Calculated properties

Within DFT-PBEsol, the Be(Al) defect in α-alumina (charge state +3, Be relaxed off-center) is found to have a shortest Be–O distance among the neighbors of Be and of its initial site of 1.57 Å, a k_stretch(Be–O) for the O closest to Be among those adjacent to it or to its initial site of 10.3 eV/Å², a beryllium–oxygen separation (2nd closest O atom neighbouring Be or its initial position) of 1.59 Å, a Be–O stretching force constant for the 2nd nearest O atom among the neighbors of Be and of its initial site of 9.0 eV/Å², a d(Be–O) for the 3rd closest O neighboring Be or its starting site of 1.65 Å and a Be–O bond-stretching force constant (3rd closest O atom among the neighbours of Be and of its original site) of 5.0 eV/Å².
A Ga atom (bonded to 5 O at 1.83 to 2.17 Å) in non-crystalline In–Ga–Zn oxide with [In]:[Ga]:[Zn] = 3:1:2 (defect-free quenched configuration #4) was studied in DFT-r2SCAN (remark: such values missed their lab check; a learned potential made the glass), where its ⁷¹Ga quadrupolar coupling constant C_Q equals -21.2 MHz and its η_Q equals 0.89.
The reaction O-[C4H12NSi]* + HfCp(NMe2)3 → O-Hf(C5H5)(NMe2)2* + [C4H12NSi]NMe2 (HfCp(NMe2)3 = (cyclopentadienyl)tris(dimethylamido)hafnium) at a full inhibitor layer of bis(dimethylamino)dimethylsilane (bound by SiMe2(NMe2)2 + H* → SiC4H12N* + C2H7N; 2.1 per nm²) on amorphous SiO2 with 4.1 OH per nm² (1.45 nm² cell) was studied in rev-vdW-DF2//r²SCAN+rVV10 (remark: not checked against measurements; one patch of a glass that a learned potential made; the slab has a lower form), where its reaction energy to the adsorbed products, relative to the separated reactants equals 0.85 eV and its reaction energy between isolated reactants and isolated products equals -0.34 eV.
An O atom (bonded to H and C; donating an H bond to O) of intact adsorbed acetic acid on aminated monoclinic HfO2(001), with 3.8 bridging NH2 and 3.8 bridging OH per nm² (coverage 0.95 per nm²) was studied in r²SCAN ΔSCF on r²SCAN+rVV10 geometries (remark: its lab check passed, but had no case like this; the surface is metastable, as it has a lower form; at best metastable, as a reacted form is lower; a bond of the surface opens), where its oxygen 1s ionisation energy referred to the adsorbate-free surface's vacuum level after calibration against a single measured line equals 537.31 eV, its O 1s CLS relative to the substrate component equals 2.60 eV, its initial-state component of the O 1s binding energy shift with respect to the substrate line equals 0.91 eV and its final-state contribution to the O 1s core-level shift relative to the substrate peak equals 1.69 eV.
The reaction WF6 → WF5* + F* at a full inhibitor layer of acetic acid (bound by AcOH + NH2* → C2H3O2* + NH3; 4.3 per nm²), less one molecule per cell, on amorphous Si3N4 surface with 4.3 NH2 nm⁻² and 4.3 NH nm⁻² (supercell area of 1.16 nm²) was studied in r²SCAN+rVV10 (remark: not checked against measurements; its edge-sharing tetrahedra may be unusually reactive; one patch of a glass that a learned potential made; the slab has a lower form), where its energy of the transition state with respect to the separated reactants equals -0.23 eV, its transition-state energy relative to the adsorbed state equals 0.61 eV, its change in transition-state energy on inhibition, inhibited minus uninhibited, most favourable site on each surface equals 0.31 eV and its reaction energy to the adsorbed products, relative to the separated reactants equals -1.15 eV.
Within DFT-r2SCAN, an added Ir atom in a-TiB2 (relaxed from the largest voids, site-averaged) (remark: not checked against measurements; a learned potential made the glass; the glass settled further at some sites) is found to have a solution energy relative to bulk Ir of -1.08 eV.
Within r²SCAN+rVV10+SOC, lithium adatom on free-standing monolayer hexagonal BN (remark: the conduction band edge is a weakly bound state; such values missed their lab check) is found to have a (0/+1) CTL below the CBM of 2.57 eV.
Within ωB97M-V//ωB97X-D3(BJ), dissociative electron capture by gaseous TiF2Cl to give TiF2 + Cl⁻ (remark: not checked against measurements) is found to have a thermochemical threshold at 0 K of 1.17 eV.
the HF-aided breaking of the Si-Cl bond of SiCl3-Cl by H2O under aqueous conditions (associative attack at 1 molar etchant, with 3 more water molecules included explicitly) was studied in ωB97M-V/C-PCM//B3LYP-D4 (remark: this method missed its lab check), where its ΔG_RC relative to isolated reactants (T = 25 °C) equals 38.5 kJ/mol, its activation free energy ΔG‡ from the isolated reactants to TS1 at 25 °C (H transfer with formation of the Si-F bond) equals 63.4 kJ/mol, its ΔG of the first intermediate (adduct) vs. separated reactants at 25 °C equals 10.7 kJ/mol, its ΔG‡(TS2) with respect to the separated reactants for Si–O bond formation at 25 °C equals 25.2 kJ/mol, its G(INT2, adduct) − G(separated reactants) at 25 °C equals 7.3 kJ/mol and its relative Gibbs energy of transition state 3 (Si-F cleavage and 2 H transfers, separated reactants = 0, 25 °C) equals 60.8 kJ/mol.
Within DD-RSH-CAM, the Al(Zr) defect in ordered Hf0.5Zr0.5O2 in P21, No. 4 (ordered alloy) (remark: this method missed its lab check) is found to have an upper limit of the stable charge-state range of 1 e and a minimum stable charge state of -1 e.
Within optB88-vdW//r²SCAN+rVV10, butylphosphonic acid adsorbed on clean platinum (111) surface (supercell area of 1.07 nm²) (remark: not checked against measurements; its electronic state is in doubt) is found to have an energy of molecular adsorption, with negative values meaning bound of -1.41 eV.
Within rev-vdW-DF2, a 4-atom Cu cluster on Si(100)-(2×1), with one H on each dimer atom (lowest form found, unreacted with the surface) (remark: the same calculation in r2SCAN+rVV10 missed its lab check; an atom lies within the surface; rests on an intact structure that is metastable against reacting with the surface; a cluster changed between flat and heaped in this method; the flat form isn't level) is found to have an energy per atom relative to the bulk metal of 1.22 eV, a binding energy per atom relative to free atoms (positive = bound) of 2.38 eV and a dissociation energy into adsorbed 2-atom and 2-atom clusters of 0.75 eV.
a (210)-oriented ruthenium aluminide surface in Pm-3m, No. 221 (Ru termination, outermost surface Ru site, 16.0 Å slab with Al-terminated back face, cleaved at a 0.67 Å interplanar gap, geometry optimized with 1×1 periodicity) was studied in DFT-r2SCAN (remark: r2SCAN probably overstates the clean faces' magnetism), where its out-of-plane displacement Δz from the bulk site (positive outward) equals -0.17 Å, its displacement parallel to the surface from the ideal bulk site equals 0.11 Å, its q_Bader equals -1.06 e, its shortest Ru-Al interatomic distance equals 2.516 Å and its atomic magnetic moment equals 1.03 μB.
Within rev-vdW-DF2, the reaction Ir(cod)(Cp)* → Ir(cod)* + (Cp)* on Ir(111) (cod: 1,5-cyclooctadiene) (remark: the saddle is mainly another motion than the bond's breaking) is found to have a d(Ir–C) at the transition state for the bond being cleaved of 2.24 Å, a magnitude of the TS imaginary frequency with the slab atoms held fixed of 68 cm-1, a net atomic Bader charges summed over the adsorbate in the transition state of 0.40 e and a change in forward activation energy on including zero-point energy of -0.03 eV.
Within DFT-HSE06, the O(i) defect in rhombohedral antimony telluride in R-3m, No. 166 (Δμ_i = 0 for all elements, relative to the elemental phases) (remark: an unsure finite-size correction; a lower state may be missing; not checked against measurements) is found to have a defect formation enthalpy with the Fermi energy at midgap of -0.79 eV, a stable charge state q at midgap E_F of -2 e, a formation energy in the 0 charge state with the Fermi level at the valence band maximum of -0.48 eV and a formation energy in the -2 charge state with the Fermi level at the valence band maximum of -0.35 eV.
Within HSE06 on r²SCAN geometries, a Zn atom (neighbours O at 1.96, 1.99, 2.13 and 2.22 Å; H at 1.86 Å; nearest metal Zn at 2.77 Å; 1.86 Å from the defect) at an O vacancy holding one H (charge 0; as H on metal; the missing O was bonded to 4 Zn; nearest metals Zn at 1.9 Å, Zn at 1.9 Å, Zn at 1.9 Å, Zn at 2.7 Å and Zn at 2.9 Å) in amorphous gallium zinc oxide with an atomic Ga:Zn ratio of 1:5 (remark: a learned potential made the glass; it may ionize in a larger cell; this form is never the stable one in HSE06) is found to have a s contribution to the local spin moment in the PAW sphere of 0.008 electrons, a p-orbital spin population in the atom's PAW sphere of 0.008 electrons and a n_d↑ − n_d↓ in the atom's PAW sphere of 0.003 electrons.
the formation of SiH3SiH2* and SiH2* from SiH3SiH2SiH2* on (021)-oriented C49-TiSi2 with silicon termination (axis convention a < c < b) was studied in optB88-vdW//rev-vdW-DF2 (remark: not checked against measurements), where its reaction energy E_rxn, non-interacting separate adsorbates equals -0.27 eV.
Within DFT-r2SCAN, Mg at the Cu/β-Si3N4 coincidence phase boundary, (111) plane of Cu against (0001) plane of β-Si3N4 (solute on the most compressed Cu site, one per 0.50 nm², 9:1 cell match, 0° rotation, Si3N4 strain -0.3% and -0.3%) (remark: not checked against measurements; an idealized interface, with no sites tried inside the Si3N4) is found to have a solute binding energy relative to a substitutional site in bulk Cu, negative if bound of 0.12 eV.
Within r²SCAN on r²SCAN+rVV10 geometries, the reaction Si-O + H2O → Si-OH + H-O of one molecule with one Si-O bond in BPSG dielectric containing three boron and two phosphorus atoms per 14 silicon atoms (represented by Si28B6P4O75) (local geometry of one site selected for a low transition state: Si–O 1.62 Å, Si–O–Si 144°, 4 O nearest neighbours at the attacked Si, 2 Si at the leaving O) (remark: barely checked against measurements; the glass is a bond-switching model; probably about 0.2 eV too low, to judge by coupled cluster on molecules) is found to have a saddle-point energy (isolated molecule + pristine glass taken as zero) of 0.61 eV and an energy barrier relative to the most stable pre-reaction complex at the bond of 0.91 eV.
Interstitial Ti in wurtzite GaN in P63mc (charge +3, spin 1/2, about Cs symmetry, nucleus: Ti with 6 N at 1.83 to 2.68 Å and 5 Ga at 2.46 to 2.58 Å, part of the defect and with the most spin) was studied in PBEsol on HSE06 geometries (remark: not checked against measurements), where its ⁴⁷Ti quadrupolar coupling constant equals 15.6 MHz.
the reaction HCl* → Cl* + H* on Al-terminated Al3Ta(110) was studied in harmonic transition-state theory on optB88-vdW//rev-vdW-DF2 (remark: the same calculation in rev-vdW-DF2 missed its lab check on barriers; a lower minimum than the products' lies just after the saddle), where its base-10 logarithm of the per-site reverse rate constant in s⁻¹ at 300 °C and unit coverages equals 0.7.
Within ωB97M-V/C-PCM//B3LYP-D4, neutral Ge–Si bond hydrolysis in GeH2(SiH3)–SiH3 (SiGe cluster model) in water (model with 3 extra explicit waters, reacting directly in pure water without forming an adduct) (remark: this method missed its lab check; the change with temperature is unreliable; ωB97M-V's barriers for Ge and SiGe are far above those from measured etch rates) is found to have a log10 of the Eyring rate constant per bond (s⁻¹) in pure water at 80 °C of -18.5 and a log10 of the Eyring rate constant per bond (s⁻¹) in pure water at 160 °C of -13.9.
Within PBE0-D3(BJ)//ωB97X-D3(BJ), the gas-phase dissociative ionization e⁻ + MoCpBr2 → MoBr2⁺ + Cp + 2 e⁻ (remark: not checked against measurements) is found to have a thermochemical threshold at 0 K of 12.22 eV.
4-atom Al cluster on the Ru(0001) surface (lowest in energy among the heaped or upright isomers) was studied in r²SCAN+rVV10 (remark: the program warned about an electronic state), where its d_min(Al-Al) in the cluster equals 2.56 Å, its nearest-neighbor distance to a surface Ru atom equals 2.41 Å, its Bader net charge on the supported cluster (positive = electron-deficient) equals 3.11 e, its net spin magnetisation of the cluster by Hirshfeld partitioning equals 0.0 μB and its E_adh (vs. isolated cluster at its as-adsorbed geometry, positive if bound) equals 10.84 eV.
Within r²SCAN+rVV10, lone gold adatom on suspended monolayer 1H-WS2 with one oxygen dopant replacing an S atom of the upper face (as adsorbed, incident from above) is found to have an atoms-in-molecules (AIM) charge on Au of 0.02 e, an atomic moment of gold by Hirshfeld analysis of 0.72 μB, a total magnetic moment of 1 μB and a nearest-neighbour Au–O distance of 2.34 Å.
Within RPBE//rev-vdW-DF2, the reaction Cu(dmap)2* → Cu(CH3N(CH3)CH2C(CH3)O)(dmap)* + H* on Al-terminated θ-CuAl2(001) precovered with 5.5 CH3 per nm² (1.83 nm² cell, dmap: 1-dimethylamino-2-propoxide) (remark: the surface itself rearranges; the layer rearranges into a higher form than its reference, and a lower one may exist; it binds differently on the clean surface) is found to have a TS energy shift, covered minus clean surface, gas-referenced of 2.80 eV.
La,Al-codoped polar orthorhombic (Pca2_1) Hf0.5Zr0.5O2 with La on 3.12% and Al on 3.12% of the cation sites and compensating vacancies on 1.56% of the O sites (fully relaxed, one Hf15Zr15LaAlO63 SQS, lowest unconstrained polarization switching pathway found for 32 f.u.) was studied in DFT-r2SCAN (remark: not checked against measurements), where its activation barrier for ferroelectric switching equals 27.1 meV per formula unit.
Within transition-state theory on r²SCAN+rVV10, the reaction [C5H7O2]* + Ru(tmm)(CO)3 → [C5H7O2]Ru(tmm)(CO)2* + CO (Ru(tmm)(CO)3 = tricarbonyl(trimethylenemethane)ruthenium) at a full inhibitor layer of acetylacetone (enol) (bound by Hacac → C5H7O2* + ½ H2; 2.7 per nm²) on clean copper (111) surface (supercell area 1.48 nm², p_gas = 10 Pa) (remark: not checked against measurements; from a constrained structure, not a true saddle; with estimated vibrations) is found to have a log10(ν / s⁻¹) of the reaction out of the adsorbed state at 250 °C of 13.6 and a decadic logarithm of the rate coefficient in s⁻¹ for reaction out of the adsorbed state at 250 °C of -6.8.
Within HSE06 on r²SCAN+rVV10 geometries, polar orthorhombic (Pca21) ZrO2 with Te on 3.12% of the cation sites (stress-free, one quasi-random Zr31TeO64 cell, uniform polarization reversal through the tetragonal structure) is found to have a theoretical band-gap energy (at the transition state) of 4.54 eV.
An ordered monolayer of the sulfonic acid C4H10O3S (R-SO3H → RSO3* + ½ H2, R = butyl) on bare Mo(110) substrate (4.77 molecules per square nanometre, with 1 in the computational cell) was studied in BEEF-vdW on rev-vdW-DF2 geometries (remark: not checked against measurements), where its monolayer formation energy per molecule from the uncoated substrate and the vapor (negative values favorable) equals -2.29 eV and its work function Φ of the uncoated substrate equals 4.79 eV.
Within ωB97M-V, the gas-phase reaction Nb(NtBu)(NEt2)3 + SiH4 → Nb(NtBu)H(NEt2)2 + SiH3(NEt2) is found to have a modulus of the imaginary harmonic frequency of the transition structure of 243 cm-1, a r‡(Si···H), breaking of 1.633 Å, a r‡(Nb···N), breaking of 2.255 Å, a forming Nb-H bond length in the transition state of 2.054 Å and a forming N-Si bond length in the transition state of 1.964 Å.
Within RPA@PBEsol//rev-vdW-DF2, beta-cobalt aluminide (remark: not checked against measurements; counts from a ferromagnet, for which the RPA is doubtful) is found to have a ΔH_f of -0.57 eV/atom. In the lab, CoAl (Pm-3m) shows a formation enthalpy of -26.4 kcal/mol (CsCl type).